First-principles data

[PBEsol] Pd5MgTe (P4/mmm): bulk elastic modulus = 146 GPa
[r2SCAN+rVV10] Sn3Al2Zn3N8 (Pc): bulk elastic modulus = 169 GPa
[r2SCAN] Mn7As8 (Fm-3m): bulk elastic modulus = 71 GPa
[r2SCAN+rVV10] HgF2·H2O (P2_1/m): bulk elastic modulus = 46 GPa
[r2SCAN] CrAlZnS4 (P3m1): bulk elastic modulus = 54 GPa
[r2SCAN+D4] Bi2OS2 (Pnma): bulk elastic modulus = 30 GPa
[r2SCAN] Ir3Ni3Ca2Sr (C2): bulk elastic modulus = 133 GPa
[r2SCAN+rVV10] Y2O4 (C2/m): bulk elastic modulus = 148 GPa
[r2SCAN+U+rVV10] Re2SnNi2TeO14 (P3): bulk elastic modulus = 60 GPa
[r2SCAN+rVV10] Cd2Hg2TeSe3 (P-4m2): bulk elastic modulus = 50 GPa
[r2SCAN+rVV10] actinium iodide (Cmcm): bulk elastic modulus = 20 GPa
[r2SCAN] Be2SrAs2 (I4/mmm): bulk elastic modulus = 66 GPa